IrNiCuAl3 (P4mm), (110) surface, 4.2 Å film by DFT-PBE => surface formation energy 1.52 J/m2
NbIrSi (001) (Pnma), t<sub>film</sub> = 7.3 Å by PET-OMAD-S (machine-learned potential) => surface formation energy 2.88 J/m2